Simulation summary

| Formula | System | Functional | Remark | Mean F-Ti ICOHP (added F bonded to 2 Ti) [eV] | Mean F-Ti bond order ICOBI (added F bonded to 2 Ti) |
|---|---|---|---|---|---|
| hydroxylated anatase TiO2(001), with 4.7 terminal OH per nm², after adsorbing 4.7 HF per nm² | 1.28 nm² cell | r²SCAN+rVV10 | a rebuilt layer, which a real surface needn't reach; from a provisional projection | -3.20 | 0.36 |